## MoWV [I4mm]
DFT-r2SCAN results
electron occupation of the 3d subshell per vanadium atom: 3.9
occupied V 3d band center relative to the Fermi level: -1.78 eV
electron occupation of the 5d subshell per tungsten atom: 4.9
occupied W 5d band center relative to the Fermi level: -2.52 eV
electron occupation of the 4d subshell per molybdenum atom: 5.3
occupied Mo 4d band center relative to the Fermi level: -2.46 eV